Computed values

According to SOGGA, orthorhombic Al<sub>5</sub>P<sub>3</sub>O<sub>3</sub> (space group Pmm2, orthorhombic) has a mean atomic volume of 17.7 Å³ per atom.
According to r2SCAN+D4, Al4GaN5 (space group Immm) (remark: without LO-TO splitting) has a highest optical phonon frequency at Γ of 808 1/cm.
According to MN15-L, orthorhombic BiPtTe (space group Pmn2<sub>1</sub>, orthorhombic) (uniaxial [001] strain of +2.4%) has a density of states N(E) averaged over approximately E<sub>F</sub> ± 0.2 eV of 0.523 states/eV per atom.
According to r2SCAN-L, rhombohedral tin monophosphide (SnP) (space group R3m, rhombohedral) (remark: doubtful: it includes the strain energy of another functional's geometry) has a ΔH<sub>f</sub> of 0.02 eV atom⁻¹.